formula & symmetry & system & functional & remark & result \\
\hline
tetragonal Au2Cu2S4Ti & P42/mcm & - & an optimally tuned hybrid with spin-orbit coupling & - & computed energy gap 2.43 eV \\
monoclinic MgO8P2Sn & C2/m & - & DFT-r2SCAN & - & computed energy gap 3.78 eV \\
rhombohedral Be2C3Si2(10-11) surface & R3m & - & DFT-r2SCAN & may be polar & surface formation energy 2.52 J m⁻² \\
tetragonal ordered In0.5Al0.5Te(110) surface & I4/mcm & - & r2SCAN+rVV10 & - & surface formation energy 0.27 J m⁻² \\
ScHfN2 & P4/mmm & - & DFT-r2SCAN & - & bulk modulus B 252 GPa \\
triclinic CaNa6O8PdSc2 & P-1 & - & DFT-HSE06 & - & computed energy gap 3.48 eV \\
monoclinic Cl8S3SeSn2Zn4 & P2/c & - & r2SCAN+rVV10 with independent particles and HSE06's gap, at long wavelengths & - & static birefringence Δn (IPA) 0.027; long-wavelength refractive index (IPA) 2.02 \\
tetragonal CaO8P2Zr & I-4m2 & temperature: 300, grain: 20 & Boltzmann equation in PET-MAD, on a structure that the potential relaxed and DFT didn't & - & average κ_L at 300 K (MLIP, BTE) 11.56 W/(m K); largest principal value of the lattice thermal conductivity tensor at 300 K (machine learning interatomic potential, phonon BTE) 15.85 W/(m K); LTC in the most thermally resistive direction at 300 K from the phonon Boltzmann equation with MLIP force constants 9.41 W/(m K); κ_ph anisotropy ratio (max/min, 300 K, MLFF + BTE) 1.69; mean phonon thermal conductivity κ_ph at 300 K for isotopically pure material (Boltzmann transport, machine-learned force field) 11.68 W/(m K); average fractional linewidth Γ/ω at T = 300 K from the phonon BTE with an ML potential 1.16 % \\
monoclinic CsHgScSe3 & P21/m & - & HSEsol & - & enthalpy of formation -1.30 eV atom⁻¹ \\
rhombohedral O3ScTm & R-3 & - & DFT-r2SCAN & 4f moments left out & total magnetic moment per atom 0.00 μB per atom \\
B6TeO12 & Pnnm & - & DFT-HSE06 & - & enthalpy of formation -2.03 eV atom⁻¹ \\
hexagonal AuBiInPt & P-6m2 & - & DFT-r2SCAN & - & enthalpy of formation -0.29 eV atom⁻¹ \\
hexagonal AlN3OSi2 & P63/m & - & DFT-r2SCAN & - & enthalpy of formation -1.77 eV atom⁻¹ \\
monoclinic Cu2MnO8Ti2 & C2/m & - & r2SCAN+U & - & bulk modulus B 149 GPa \\
tetragonal Pd5Se6Tl2 & P42/mnm & temperature: 300 & Boltzmann equation in PET-MAD, on a structure that the potential relaxed and DFT didn't & - & average fractional linewidth Γ/ω at T = 300 K from the phonon BTE with an ML potential 1.89 %; off-diagonal share of the lattice thermal conductivity at 300 K in an MLIP-based BTE calculation 15.23 %; relative contribution of four-phonon processes to the scattering of heat-carrying modes at 300 K, from the Boltzmann transport equation with a machine-learned potential 12.0 %; phonon mean free path at 50% cumulative lattice thermal conductivity at 300 K (BTE, machine-learning potential) 14.5 nm \\
orthorhombic CsGe2Si2Te4Ti4 & Cmm2 & spin-orbit: if heavy & the bands' velocities (r2SCAN, with PBEsol's spin-orbit correction) & - & Drude plasma frequency from r2SCAN, SOC-corrected where applicable 2.60 eV \\
PtCdBi & F-43m & - & r2SCAN+rVV10 & - & total magnetic moment per atom 0.00 μB per atom \\
monoclinic BBeO6VZn & C2 & temperature: 300, grain: 20 & DFT-HSE06 & - & lattice part of the thermal conductivity parallel to c at 300 K (Boltzmann transport theory, HSE06 hybrid DFT) 9.91 W/(m K) \\
tetragonal Ba4Bi3HgO12 & I41/a & - & r2SCAN+rVV10 & - & total magnetic moment per atom 0.00 μB per atom \\
NbZn2Ga & Cmcm & (021) surface & DFT-r2SCAN & - & work function φ 4.35 eV \\
orthorhombic NW7 & Amm2 & - & DFT-r2SCAN & - & ρ(300 K) for 8 nm × 8 nm wire from r2SCAN 22.5 micro-ohm cm \\
monoclinic Bi2MnO6Ti(010) surface & P21 & - & DFT-r2SCAN & may be polar & surface formation energy 0.68 J m⁻² \\
rhombohedral Ga2Li4Zn(0001) surface & R-3m & - & DFT-r2SCAN & - & surface formation energy 0.56 J m⁻² \\
calcite-type AlBO3 & R-3c & - & r2SCAN, of the electrons alone, at long wavelengths & - & optical anisotropy Δn 0.073; optical index n 1.743 \\